At the level of a mean-field microkinetic model on r2SCAN+rVV10//rev-vdW-DF2 (worse than guessing on published processes), thermal atomic layer deposition of W on W(110) from WBr5 and Zn(C2H5)2, with WBr5 dosed first (doses: 10 Pa for 2 s then 100 Pa for 10 s, with 5 s purges) (remark: this model missed its lab check; no growth of W, with solid C favoured; that may be false, as this functional puts deposition too far uphill) shows a net W GPC at 100 °C of 0.00 atoms/nm², a net W GPC at 300 °C of 0.00 atoms/nm² and a net W GPC at 400 °C of 0.00 atoms/nm².